Computed values

formula, space group, experiment, method, result
NaCa2CmTe4, "I4/mmm, tetragonal", -, r²SCAN, computed minimum direct band gap 1.80 eV
ThSbAs, P4/nmm, -, r²SCAN+rVV10, theoretical density 8.98 g/cm^3; cohesive energy Ec 5.24 eV atom⁻¹; density of states at the Fermi energy 0.263 per eV per atom
Lu2Te5O13, "P-1, triclinic", -, G₀W₀@r²SCAN (with r²SCAN's spin-orbit coupling added), "computed minimum direct band gap (G0W0+SOC) 4.95 eV; computed Eg,dir − Eg (G0W0+SOC) 0.12 eV"
Na2O2, "P-62m, hexagonal", -, r²SCAN, ε_elec from r2SCAN 2.36
MnSO4, "I4_1/amd, tetragonal", "MnSO4 (CrVO4 type): ordered moment 4.8 μB (for Mn, neutron diffraction)", GGA-PBE, largest atomic magnetic moment 4.31 μ_B; saturation magnetisation μ_0M_s 0.00 T; ferromagnetic stabilization energy relative to the lowest competing magnetic order -16 meV per magnetic atom
TiAuB, "Cmcm, orthorhombic", -, r²SCAN, cell volume per atom 12.6 Å^3/atom
LuPt2Sn2, "P6_3/mmc, hexagonal", -, r²SCAN, cell volume per atom 22.1 Å^3/atom
Li2CuVS4, P-42m, -, HSE06, computed bandgap energy 2.20 eV
YPdSi, P-6m2, -, r²SCAN, theoretical density 6.39 g/cm^3; decomposition energy ΔEd (compound minus competing phases) 46 meV/atom; cohesive energy Ec 5.30 eV atom⁻¹; density of states at the Fermi energy 0.48 per eV per atom
LiNpO3, Cmcm, -, r²SCAN, largest atomic magnetic moment 1.78 μ_B; saturation magnetisation μ_0M_s 0.00 T
Hf3Os5Ga2, "R-3m, rhombohedral", -, r²SCAN, shear modulus of elasticity 99 GPa; Young's modulus 260 GPa
LaTaO4, "I4_1/amd, tetragonal", -, r²SCAN, magnetic moment 0.00 μB/atom